Calculated properties

Crystal; System; Functional; Remark; Result
amorphous In-Ga-Zn oxide (In:Ga:Zn = 2:3:1); "O atom (bonded to 1 In and 2 Ga; 2.93 Å from the defect) at interstitial H (charge -1; as H on metal; nearest metals Ga at 1.5 Å, Ga at 2.4 Å, Ga at 2.8 Å, Ga at 3.1 Å and Ga at 3.3 Å)"; r2SCAN; "such values missed their lab check; a learned potential made the glass; usually not the lowest form at this charge; includes a lasting rearrangement of the glass"; "quadrupole coupling C_Q of ¹⁷O 4.20 MHz; field-gradient asymmetry η 0.67"
a-Ga-Zn-O (cation ratio Ga:Zn = 1:1); "O atom (bonded to 1 Ga and 3 Zn; 2.97 Å from the defect) at an O vacancy holding two H (charge +2; as one H on metal and a hydroxyl; the missing O was bonded to 2 Ga and 1 Zn; nearest metals Ga at 1.8 Å, Zn at 2.2 Å, Ga at 2.9 Å, Zn at 3.1 Å and Ga at 3.2 Å)"; LAK on r2SCAN geometries; "such values missed their lab check; a learned potential made the glass; the sign means little, as η is near 1"; quadrupole coupling C_Q of ¹⁷O 2.68 MHz